HSE06 predicts that TaW3CN3 (Pmm2) has a calculated band gap of 0.00 eV.